Computed values

1. orthorhombic CoMnSi: GGA-PBEsol density of states within about 0.4 eV of the Fermi level 0.726 states/eV per atom, spin polarisation near the Fermi level -19.22 %, largest spin moment on one atom 2.667 μB; vs expt.: ordered moment 2.6 μB (TiNiSi type, for Mn)
2. trigonal In$_3$Cu$_4$Ni$_4$Pd (#156), at 3 GPa: r²SCAN density of states within about 0.4 eV of the Fermi level 0.489 states/eV per atom
3. hexagonal Ga$_3$Sc$_5$ (#193): GGA-PBEsol density of states within about 0.4 eV of the Fermi level 1.145 states/eV per atom
4. monoclinic Ni$_8$RhTa$_2$ (#12): HSE density of states within about 0.4 eV of the Fermi level 0.597 states/eV per atom
5. tetragonal Pd$_6$RhCr (#123): r²SCAN (remark: doubtful) density of states within about 0.4 eV of the Fermi level 1.339 states/eV per atom, largest spin moment on one atom 3.448 μB
6. monoclinic Mo$_2$TiHfSi$_8$ (#3): GGA-PBEsol density of states within about 0.4 eV of the Fermi level 0.363 states/eV per atom
7. trigonal Al$_{10}$WTi (#149): GGA-PBEsol density of states within about 0.4 eV of the Fermi level 0.500 states/eV per atom, spin polarisation near the Fermi level -4.47 %
8. Mg5MnPt6 (Immm): GGA-PBEsol (remark: not the ground state) density of states within about 0.4 eV of the Fermi level 0.273 states/eV per atom, spin polarisation near the Fermi level -4.03 %, shear modulus (Hill average) 67.99 GPa, Young's modulus (Hill average) 176.4 GPa, largest spin moment on one atom 3.844 μB, Poisson's ratio (Hill average) 0.297